TASK on r2SCAN geometries gives wurtzite CdS (P63mc) with Cl on 1.39% of the S sites (2.8×10²⁰ cm⁻³) (periodic array of neutral dopants, at the undoped r2SCAN+rVV10 lattice, no spin-orbit coupling) (remark: the same calculation in HSE06 missed its lab check) a computed band-gap change ΔEg for jellium electron doping of the pure host to the same carrier concentration of -0.025 eV, an absorption-edge blueshift for the pristine host with as many added electrons and a uniform compensating background of 0.642 eV, an electron optical effective mass (undoped host, same electron concentration, jellium background) of 0.330 m0 and an unscreened ħω_p (undoped host, same electron count, jellium background) of 1.08 eV.
r²SCAN predicts that Hf-doped ZnO (P63mc, 6.25% of Zn sites substituted, 2.6×10²¹ cm⁻³) (neutral impurities periodically arranged on sites of 3m symmetry, undoped crystal's r2SCAN cell dimensions, no spin-orbit interaction) (remark: the same calculation in HSE06 missed its lab check; another form is close in energy, and other methods may prefer it) has a computed band-gap change ΔEg for jellium electron doping of the pure host to the same carrier concentration of -0.115 eV, an absorption-edge blueshift for the pristine host with as many added electrons and a uniform compensating background of 2.667 eV, an electron optical effective mass (undoped host, same electron concentration, jellium background) of 0.705 m0 and an unscreened ħω_p (undoped host, same electron count, jellium background) of 3.22 eV.
LAK on r2SCAN geometries gives CdTe (F-43m) with I replacing 6.25% of the Te atoms (9.0×10²⁰ cm⁻³) (periodic dopant array, charge state q = 0, cell fixed to the undoped r2SCAN+rVV10 lattice, no SOC) (remark: the same calculation in HSE06 missed its lab check) a computed band-gap change ΔEg for jellium electron doping of the pure host to the same carrier concentration of -0.008 eV.
r²SCAN predicts that CdTe (F-43m) with Cl replacing 6.25% of the Te atoms (9.0×10²⁰ cm⁻³) (periodic dopant array, charge state q = 0, cell fixed to the undoped r2SCAN+rVV10 lattice, no SOC) (remark: the same calculation in HSE06 missed its lab check) has a computed band-gap change ΔEg for jellium electron doping of the pure host to the same carrier concentration of -0.020 eV.